Calculated properties

| compound | symmetry | theory | remark | formation energy [eV atom⁻¹] |
|---|---|---|---|---|
| In3AlP2Sb2 | P3m1, No. 156 | MACE-MPA-0 (machine-learned potential) | - | -0.18 |
| Li2Sr2BrCl5 | P1, No. 1 | r2SCAN+rVV10 | - | -2.51 |
| CsNaGe2F6 | Pm, No. 6 | HSE06 | - | -2.49 |
| Na2LiNbS4 | P-42m, No. 111 | PBEsol | - | -1.08 |
| Mg2Cd3ZnSe6 | P-4m2, No. 115 | r2SCAN | - | -1.00 |
| RbKLiRhH6 | P3m1, No. 156 | rev-vdW-DF2 | - | -0.41 |
| MgHgZn2O4 | P3m1, No. 156 | PBEsol | - | -1.42 |
| SnHf2SiO8 | C2/m, No. 12 | MS-PBEl | doubtful: it includes the strain energy of another functional's geometry | -2.69 |
| Na2LiAsSe4 | I-4, No. 82 | AM05 | doubtful: it includes the strain energy of another functional's geometry | -0.68 |
| Mg4Te3S | Cm, No. 8 | SCAN+rVV10 | - | -1.11 |
| ZrMn2S6 | P-3m1, No. 164 | LDA | doubtful: it includes the strain energy of another functional's geometry | -0.88 |
| ZrTi3C2 | Pm, No. 6 | r2SCAN | - | -0.75 |